Formula; System; Functional; Remark; Nuclear quadrupole coupling constant C_Q of ¹⁷O [MHz]
InGaZnO4 (amorphous, quench rate = 3 K/ps); O atom (bonded to 1 In and 3 Ga at 1.84 to 2.33 Å), defect-free, quenched sample 8; r2SCAN with semicore states; "such values missed their lab check; a learned potential made the glass"; 3.52